Calculated properties

* half-Heusler ScNiBi (F-43m), C on Bi's site, in the growth that favours it most: r²SCAN with HSE06 band edges E_form at the VBM (q = +1) 4.43 eV, E_form at the VBM (q = 0) 4.09 eV, E_form at the VBM (q = -1) 4.10 eV
* rhombohedral Si5O(PO4)6 (R-3, #148), F_O, 18f (0.06, 0.21, 0.96), growth conditions giving the lowest defect formation energy: r²SCAN with HSE06 band edges E_form at the VBM (q = +1) -2.57 eV, E_form at the VBM (q = 0) 2.73 eV, E_form at the VBM (q = -1) 7.09 eV